ZnO, Cu$_\text{Zn}$–Li$_\text{Zn}$ center, charge 0, spin 1, about Cs symmetry, nucleus: Zn with 4 O at 1.96 to 2.01 Å, 3.3 Å from the atom with the most spin, mean of 2 alike | DD-PBE0 on HSE06 geometries (remark: the isotropic part lacks core polarization) | ⁶⁷Zn Fermi contact parameter a: -2.91 MHz | ⁶⁷Zn anisotropic hyperfine constant b (A∥ = a + 2b): -0.27 MHz